* Ga7Zr3 (C2/m, No. 12): DFT (PBEsol) calculated band gap E_g 0.00 eV
* YLa2Mg5 (I4/mmm, No. 139), (110) face, 5.2 Å thick film: HSE06 hybrid DFT calculated band gap E_g 0.00 eV
* InCsBr2 (C2/c, No. 15), (001) face, 10.0 Å thick film: DFT (PBEsol) calculated band gap E_g 2.23 eV
* CuPt3Mn (Cmcm, No. 63), (010) face, 9.2 Å thick film: HSE12s (remark: not the ground state) calculated band gap E_g 0.00 eV
* chalcopyrite copper indium sulfide (I-42d, No. 122): PBE0-1/3 calculated band gap E_g 2.70 eV; vs lab value: band gap = 1.5 eV (chalcopyrite)
* Ag4CuRh4 (Imm2, No. 44): r²SCAN+rVV10 calculated band gap E_g 0.00 eV
* Mo2WNb3 (Cm, No. 8), (010) face, 9.6 Å thick film: r2SCAN meta-GGA calculated band gap E_g 0.00 eV
* OsHfAs (P-62m, No. 189), (10-10) face, 5.6 Å thick film: HSE06 hybrid DFT calculated band gap E_g 0.00 eV; vs lab value: bulk OsHfAs (C22 (Fe2P type), P-62m): band gap = 0 eV (a metal, no gap)
* Cu2NiTi, slab model of the (001) surface, thickness ≈ 10 Å, indexed as {001} in the underlying tetragonal cell: optB86b-vdW calculated band gap E_g 0.00 eV
* chalcopyrite copper aluminum disulfide (I-42d, No. 122): HSE06 hybrid DFT calculated band gap E_g 3.19 eV; vs lab value: band gap = 3.5 eV (chalcopyrite, 298 K)
* Au4Lu (I4/m, No. 87): HSE06 hybrid DFT calculated band gap E_g 0.00 eV
* GaIr2CaSi, slab model of the (100) surface, ca. 8 Å thick, in the ordered crystal's own setting: HSE06 hybrid DFT calculated band gap E_g 0.00 eV
* GaCu7Si2 (I4/mmm, No. 139): DFT (PBEsol) calculated band gap E_g 0.00 eV
* ordered Pt2CuIn0.5Ga0.5 (I4/mmm, No. 139): DFT (PBEsol) calculated band gap E_g 0.00 eV
* NiPd3 (P6_3/mmc, No. 194): PBEsol+DMFT calculated band gap E_g 0.00 eV
* Nb7Ru (I4/mmm), (100) surface, 9.1 Å film: HSE06 hybrid DFT calculated band gap E_g 0.00 eV